β-Si3N4(0001) with 6.0 NH2/nm² and 6.0 NH/nm², band of the C-H stretch of CH3 bonded to N (mixed with the antisymmetric C-H stretch of CH3 bonded to N; the higher in wavenumber of 2 such; 2 modes per cell) at the reacting site before the step N-Hf(NH2)(NMe2)2* + NH3 → N-Hf(NH2)2(NMe2)* + HNMe2 (earlier: Hf(NMe2)4 binds at N-H and loses NMe2 as HNMe2, then NH3 replaces the grafted group's NMe2 with NH2, releasing HNMe2), cell area 1.5 nm² by r2SCAN+rVV10 => mean bond distance of the stretching bonds 1.093 Å, Cartesian interatomic force constant along the bond 29.4 eV/Å², contribution of the assigned motion to the band 76 %
α-cristobalite SiO2(101) with a single-silanol density of 4.9 nm⁻², band of the symmetric Ru-C stretch of CH bonded to two C and Ru (mixed with the skeletal bend at Ru bonded to seven C and O; one mode per cell) at the reacting site before the step O-Ru(C5H5)(CO)2* + H2O → O-Ru(OH)(CO)2* + CpH (earlier: RuCpEt(CO)2 binds at O-H and loses Et as C2H6), cell area 1.6 nm² by r2SCAN+rVV10 => mean bond distance of the stretching bonds 2.289 Å, Cartesian interatomic force constant along the bond 3.6 eV/Å²
clean Ru(0001), band of the symmetric C-H stretch of CH3 bonded to Si (one mode per cell) at the reacting site after the step SiMe3* → SiMe2* + Me* (earlier: SiMe3(NMe2) dissociates at its bond to NMe2), cell area 1.0 nm² by r2SCAN+rVV10 (remark: the product may have lower forms) => mean bond distance of the stretching bonds 1.095 Å, Cartesian interatomic force constant along the bond 29.9 eV/Å²
Si(110) slab with H atoms on the remaining surface sites, band of the Si-H stretch of SiH bonded to three Si (2 modes per cell) beside the reacting site before the step SiH3CH3(g) → SiH3* + CH3* (at two bonded surface atoms (bare Si and bare Si)), cell area 1.3 nm² by r2SCAN+rVV10 => mean bond distance of the stretching bonds 1.493 Å, Cartesian interatomic force constant along the bond 16.0 eV/Å²
amorphous InGaZnO4 surface carrying 6.9 × 10¹⁴ OH/cm², band of the O-H stretch of weakly hydrogen-bonded OH bonded to Ga (one mode per cell) at the reacting site before the step O-H* + SiMe3(NMe2) → O-SiMe3* + HNMe2, cell area 1.2 nm² by rev-vdW-DF2 (remark: one small patch, and a learned potential made the glass) => mean bond distance of the stretching bonds 0.974 Å
bare (0001) surface of α-Al2O3, band of the antisymmetric Al-O stretch of O bonded to three Al and Mo (2 modes per cell) at the reacting site after the step MoCl5 → MoCl4* + Cl*, cell area 1.4 nm² by rev-vdW-DF2 (remark: the product may have lower forms) => mean bond distance of the stretching bonds 1.847 Å
hydroxylated (-111) surface of monoclinic HfO2 with 2.3 terminal OH/nm² and 2.3 bridging OH/nm², band of the Hf-O stretch of OH bonded to two Hf (the lower in wavenumber of 2 such; one mode per cell) at the reacting site after the step O-H* + HfCl4 → O-HfCl3* + HCl, cell area 1.3 nm² by rev-vdW-DF2 (remark: the product may have lower forms) => mean bond distance of the stretching bonds 2.159 Å
bare Ge(100), with buckled dimers (p(2×2)), band of the Ge-N stretch of N bonded to two C and Ge (one mode per cell) at the reacting site after the step SiMe3(NMe2) → SiMe3* + NMe2*, 1.3 nm² cell by rev-vdW-DF2 (remark: the product may have lower forms) => mean bond distance of the stretching bonds 1.889 Å